Simulation summary

Q: What does DFT-HSE06 give for a NiY₂F₈(110) slab (C2/m) (slab thickness = 11.0 Å)?
A: The surface energy is 1.02 J/m2.

Task: estimate the DFT-PBEsol result for the (110) surface of FeRh2In (Fm-3m) (4.4 Å film).
Answer: net magnetic moment 1.04 μB/atom

Q: What does HSE12s give for a neutral Zn vacancy (next to 6 Ga and 4 Zn) in LaZn5Ga7 (C2) (26-atom cell)?
A: The density of states within about 0.4 eV of the Fermi level is 0.299 states/eV per atom.

Q: What does DFT-PBEsol give for the (10-10) surface of Mn2Ga2Ge (P-3m1) (7.1 Å film)?
A: The calculated band gap is 0.00 eV.

Q: What does GW (G0W0@r²SCAN) give for In substituting for Ga (site 1 of 4) in Ga6P2As3Sb (Pmm2) (1 in 12)?
A: The calculated widest gap near the Fermi level is 1.166 eV and the calculated gap between filled and empty levels is 1.166 eV.

Task: estimate the DFT-r2SCAN result for a Cu₂AgMg₃(110) slab (P4/mmm) (slab thickness = 6.6 Å).
Answer: mean distance to the nearest neighbour 2.673 Å, distance between the film's outermost nuclei 4.554 Å and shortest distance between two atoms 2.544 Å

Q: What does sX-LDA give for S_{O} (site 12 of 13) in V₃Ta₃O₁₃ (Cm) (1/26 substitution) (remark: doubtful: the cells may differ in a second way, such as a distortion that only some of them made, so their differences needn't come from the stated change)?
A: The calculated widest gap near the Fermi level is 2.809 eV and the calculated gap between filled and empty levels is 2.809 eV.

Q: What does PET-OMAD-S (machine-learned potential) give for Pb₂SnP₂Se₆ (P3)?
A: The shear modulus (Hill average) is 11.47 GPa, the Young's modulus (Hill average) is 31.18 GPa, the highest zone-centre vibration of the computed cell is 353.2 cm⁻¹, the energy of mixing from Sn3P2Se6 and Pb3P2Se6 in the P-3 structure is 2.409 meV/atom, the Poisson's ratio (Hill average) is 0.359 and the longitudinal speed of sound in a polycrystal is 2.969 km/s.

Task: estimate the optB86b-vdW result for Zr_{Hf} (site 2 of 2) in ordered HfAs₀.₅P₀.₅ (R3m) (1/26 substitution).
Answer: density of states within about 0.4 eV of the Fermi level 0.202 states/eV per atom

Task: estimate the DFT (LDA) result for neutral Li_{Ru} in RuMgLi₂O₄ (P2/m) (32 atoms per supercell) (remark: doubtful: the moment doesn't fit the electron count, so bands are partly filled on this k-mesh).
Answer: net spin moment of the cell 8.511 μB and largest spin moment on one atom 1.739 μB

Q: What does DFT-HSE06 give for neutral V_{Cl} in BiMnS₂Cl (Pnma) (40 atoms per supercell) (remark: not the ground state; doubtful: the moment doesn't fit the electron count, so bands are partly filled on this k-mesh)?
A: The calculated widest gap near the Fermi level is 1.928 eV, the calculated gap between filled and empty levels is 0.000 eV, the net spin moment of the cell is 40 μB and the largest spin moment on one atom is 4.546 μB.

Task: estimate the TM result for an AuBa₃(110) slab (Cmcm) (slab thickness = 12.6 Å).
Answer: density of states within about 0.2 eV of the Fermi level 1.372 states/eV per atom

Q: What does DFT-PBEsol give for a Sn₂Ru₂Mg(100) slab (P4/mbm) (slab thickness = 3.7 Å)?
A: The surface energy is 1.77 J/m2.

Q: What does DFT-HSE06 give for a neutral Hf-on-Ta antisite (site 2 of 3) in HfTa5C6 (P4/mmm) (48-atom cell, from the pure elements) (remark: doubtful: it includes the strain energy of another functional's geometry)?
A: The formation energy is -0.79 eV.

Q: What does DFT-PBEsol give for NbTaTi₂C₃ (R3m)?
A: The lowest optical phonon at the zone centre (negative if imaginary) is 89.16 cm⁻¹.

Q: What does DFT-HSE06 give for Ge_{C} (site 4 of 4) in TiSi₆C₇ (Imm2) (with 2.86% germanium)?
A: The lattice constant a is 3.112 Å, the lattice constant b is 22.25 Å, the lattice constant c is 4.382 Å, the mean distance from the doped site to its 4 nearest neighbours is 2.318 Å and the change in volume per atom is 1.715 %.